Simulation summary

Q: What does vdW-DF2 give for acetylacetone (enol) adsorbed on bare cubic TaN(100), distorted (coverage 0.65 per nm², intact) (remark: the thin slab distorts; the surface is metastable, as it has a lower form; at best metastable, as a reacted form is lower in r2SCAN+rVV10)?
A: The shortest bond from adsorbate O to surface Ta is 2.07 Å.